crystal; space group; functional; ⟨d⟩ from the Na site to its 10 NNs [angstrom]
NaO3 (sodium ozonide); #4; r2SCAN; 2.636